Crystal, Space group, System, Functional, Remark, Formation energy [eV]
HPN2, P212121, "neutral N vacancy (2-fold site), 32-atom cell, from the pure elements", BLYP, doubtful: it includes the strain energy of another functional's geometry, 2.52
Ca3Cu8Ga3, P-1, "neutral Cu vacancy (next to 3 Ca, 3 Cu and 4 Ga), 28-atom cell, from the pure elements", r2SCAN+rVV10, -, 0.79
ordered InAs0.4Sb0.6, #12, "neutral missing In atom (next to 3 As and 3 Sb), 30-atom supercell, elemental reference states", MACE-MPA-0 (machine-learned potential), -, 0.25
ordered Sn0.3125Ge0.375Si0.3125, #156, "neutral missing Ge atom (site 1 of 6), 64-atom supercell, elemental reference states", PBEsol, -, 3.05
Pt2Cu3Zn3, #47, "neutral missing Zn atom (site 1 of 3), 32-atom supercell, elemental reference states", PBEsol, -, 1.70
NaLiBe2As2, #164, "neutral As-on-Be antisite defect, 54-atom supercell, elemental reference states", MACE-MPA-0 (machine-learned potential), -, 1.54
Mg3Ag3Sn, #176, "neutral missing Mg atom, 28-atom supercell, elemental reference states", r2SCAN, -, 0.68
Y3Fe4Si4, #217, "neutral Xe in an interstitial position, 33-atom supercell, elemental reference states", r2SCAN, -, 9.36
Sr4AuN2I, #166, "neutral Au-on-I antisite defect, 32-atom supercell, elemental reference states", PBEsol, -, 2.57
MgCd2HgS4, #156, "neutral S-on-Hg antisite defect, 32-atom supercell, elemental reference states", LDA, doubtful: it includes the strain energy of another functional's geometry, 1.86
KNa2AsS4, #121, "neutral missing As atom, 32-atom supercell, elemental reference states", r2SCAN, -, 5.36
Mg9In2Al, P4/mmm, "neutral Al-on-In antisite, 48-atom cell, from the pure elements", PBEsol, -, 0.45
Y5NiPb3, #193, "neutral Pb-on-Y antisite defect (8-fold site), 36-atom supercell, elemental reference states", r2SCAN, -, 1.36
Rh6PtGa, #12, "neutral Ga-on-Pt antisite defect, 32-atom supercell, elemental reference states", vdW-DF3-opt2, doubtful: it includes the strain energy of another functional's geometry, -1.25
Hf2ZrTiO8, #12, "neutral Zr-on-Hf antisite defect, 36-atom supercell, elemental reference states", PBEsol, doubtful, 0.43
Pt3Cu5, #166, "neutral Pt-on-Cu antisite defect (site 2 of 3), Cu-rich environment, 32 atoms per supercell", SOGGA, doubtful: it includes the strain energy of another functional's geometry, -0.11
TiAl3, #166, "neutral Al-on-Ti antisite defect, Ti-rich environment, 36 atoms per supercell", HSE06, doubtful: it includes the strain energy of another functional's geometry, 0.08
MgCdZn2O4, #121, "neutral missing Mg atom, 32-atom supercell, elemental reference states", SCAN, doubtful: it includes the strain energy of another functional's geometry, 8.85
tetragonal SrNbO3, -, "neutral O self-interstitial, 30-atom supercell, elemental reference states", optB88-vdW, doubtful: it includes the strain energy of another functional's geometry, -2.72
BaIrNiAs2, #119, "neutral missing Ni atom, 25-atom supercell, elemental reference states", OFR2, doubtful: it includes the strain energy of another functional's geometry, 0.56
Yb4Bi3, #220, "neutral Xe in an interstitial position, Yb-rich environment, 28 atoms per supercell", MACE-MPA-0 (machine-learned potential), -, 1.74
HfNi2B2, I4/mmm, "neutral Ni vacancy, 25-atom cell, from the pure elements", PBEsol, -, 2.66
AgIn5S4Se4, #111, "neutral missing In atom (next to 4 S), 28-atom supercell, elemental reference states", PBEsol, -, 3.65
AuCu5Sn4, #1, "neutral H in an interstitial position, 30-atom supercell, elemental reference states", r2SCAN, -, 0.60